First-principles data

PBEsol run on Pb₂PdHgO₄ in P4/mmm, #123 finished: density = 9.180 g/cm³, mean distance to the nearest neighbour = 2.144 Å, lattice constant a = 3.924 Å, lattice constant c = 9.227 Å, mean distance from the Pb site to its 8 nearest neighbours = 2.775 Å
r2SCAN run on MoWS₃Se, isolated sheet finished: theoretical smallest direct gap = 1.814 eV
PBEsol run on Cd₃BeS₂Se₂ in Cmm2, #35 finished: density = 5.095 g/cm³, mean distance to the nearest neighbour = 2.317 Å, lattice constant a = 8.001 Å, lattice constant b = 8.125 Å, lattice constant c = 5.698 Å, mean distance from the Be site to its 4 nearest neighbours = 2.199 Å
PBE+U run on Tb₃Bi₃V₂O₁₄ in R3̄m, #166 (remark: 4f levels left out) finished: theoretical gap between filled and empty bands at the mesh's k-points, which can be wider than the band gap (0 if under 0.1 eV) = 0.00 eV
PBEsol run on Mg₇La in P4/mmm, #123, (001)-plane biaxial strain: -2% (remark: without LO-TO splitting) finished: top optical phonon = 244 cm⁻¹
r2SCAN run on WC-type NbN, cell parameters taken from WN finished: density of states within about 0.2 eV of the Fermi level = 0.076 states/eV per atom
mBJ run on HfZrO₄ in I4₁/a, #88 finished: theoretical band gap = 5.45 eV
PBEsol run on MgCdSSe in Pmm2 finished: longest distance from Mg to its first shell of neighbours = 2.559 Å
PBE run on Pd₇Ge₂Si₂ in P3m1, #156 finished: theoretical band gap = 0.00 eV
PW91 run on ZrSiC₂ in P3m1, #156 (remark: doubtful) finished: mean electron mass = 0.52 electron masses
r2SCAN run on Zr3WMo2N6 in P3m1 finished: lattice constant a = 2.999 Å, lattice constant c = 17.25 Å, density = 9.066 g/cm³, mean distance to the nearest neighbour = 2.231 Å, shortest distance from Mo to its first shell of neighbours = 2.189 Å, longest distance from Mo to its first shell of neighbours = 2.246 Å
PBE+D3(BJ) run on Sb₂Te₃ in R3̄m, #166, (0001)-plane biaxial strain: +1% finished: energy relative to the unstrained cell = 1.335 meV/atom, mean in-plane stress, positive in tension = 0.685 GPa
PBE run on PtPd₂NiSi₄ in Pm, #6, at p = 3 GPa finished: volume = 14.3 Å³ per atom
LAK run on Fe₂Co₂N in P4/mmm, #123, at p = 10 GPa finished: net moment = 1.80 μB per atom
LDA run on B4P2AsSb in Cm finished: volume = 13.2 Å³ per atom
PBEsol run on LaIrP in I4₁md, #109, (110)-plane biaxial strain: -2.25% finished: density of states within about 0.2 eV of the Fermi level = 0.665 states/eV per atom, energy relative to the unstrained cell = 14.99 meV/atom, mean in-plane stress, positive in tension = -5.288 GPa